DFT (r2SCAN) gives Zn2AuInS4 (I-42m) a hole effective mass m_h* in the (001) plane of 0.74 m_e and a c-axis hole mass m_h,c of 1.1 m_e.
DFT (r2SCAN) predicts that PtGa5 (I4/mcm) has a stiffness matrix element C11 of 171 GPa, a stiffness matrix element C12 of 37.1 GPa, a stiffness matrix element C13 of 61.0 GPa, a stiffness matrix element C33 of 252 GPa, a stiffness matrix element C44 of 41.6 GPa and a stiffness matrix element C66 of 52.1 GPa.
DFT (r2SCAN) gives Sc4ZrGa5 (P4/mmm) a reflectance (λ = 450 nm) of 51 %, a reflectance (λ = 550 nm) of 50 %, a reflectance (λ = 633 nm) of 49 % and a reflectance (λ = 650 nm) of 48 %.
hybrid DFT (HSE06) predicts that Li6Gd2UN6 (P-31m) has a calculated band gap of 2.4 eV.